Within DFT-HSE06, Li2MgHf2N4 (R-3m) is found to have a computed min. direct gap of 3.57 eV and a computed band gap including spin-orbit coupling of 2.50 eV.

The (111) surface plane of cubic Sc₁₅Ru₈Pt₈Si (F4̄3m, No. 216) was studied in DFT-r2SCAN, where its surface formation energy equals 2.00 J/m².

triclinic MgIn₁₄TcO₂₄ (P1, No. 1) was studied in DFT-r2SCAN, where its G equals 66 GPa and its E-modulus equals 175 GPa.

Within DFT-r2SCAN, orthorhombic ScMg₄NbRh₄ (Cmmm, No. 65) is found to have a ρ of 6.43 g/cc, a decomposition energy (negative if stable) of 6 meV per atom, an E_coh of 4.51 eV per atom and a total DOS at the Fermi energy of 0.29 per eV per atom.

Within r²SCAN+U+rVV10, CuGeSiO5 (Pnma) is found to have a formation enthalpy of -2.02 eV per atom.

triclinic BeHf₄Zr₂Cl₁₂ (P1̄, No. 2) was studied in r²SCAN+rVV10, where its ρ equals 4.77 g/cc, its decomposition energy (negative if stable) equals 13 meV per atom and its E_coh equals 4.94 eV per atom.

Within DFT-r2SCAN, Ag3InF6 (R3) is found to have an ε_elec from r2SCAN of 3.06.

tetragonal Ti₂Pd₂In (P4/mbm, No. 127) was studied in DFT-PBEsol, where its atomic volume equals 16.6 A^3/atom.

Within derived from HSE06, and from the study of self-trapping (r²SCAN, with the carrier's self-interaction removed), with any spin-orbit correction, sodalite-type Ca₄Al₆O₁₃ is found to have a computed bandgap with any SOC correction, minus the depth of the hole polaron level of 3.42 eV.

Within DFT-r2SCAN, the (001) surface plane of monoclinic Ti₃MoGe₄Sb₄ (C2/m, No. 12) (slab: large) is found to have a r²SCAN adsorption energy of F of -0.61 eV.

rhombohedral MgAl₂Te₄ (R3̄m, No. 166) was studied in r²SCAN+rVV10, where its interlayer slip barrier per unit area equals 1.47 meV/Å^2 and its energy barrier for interlayer sliding at the more resistant gap if two exist equals 1.47 meV/Å^2.

monoclinic Zr₇Ni₈AlAs₈ (Pm, No. 6) was studied in DFT-r2SCAN, where its net magnetization equals 0.00 μB/atom.